We ran RPBE on O diffusion along the Σ5 (001) twist grain boundary in fcc Rh (remark: the same calculation in r2SCAN missed its lab check) and found that its energy of the substitutional O above the most stable state of O there is 0.25 eV and its energy of the interstitial O above the most stable state of O there is 0.00 eV. When O diffusion along the coincidence interface of Rh(111) with O-terminated α-quartz SiO2(0001) (matched at 13:4 surface cells, rotated by 13.9°, SiO2 strained by -1.5% and -1.5%) is calculated with RPBE (remark: the same calculation in r2SCAN missed its lab check; an idealized interface), the energy of the substitutional O above the most stable state of O there is 0.00 eV and the energy of the interstitial O above the most stable state of O there is 0.05 eV.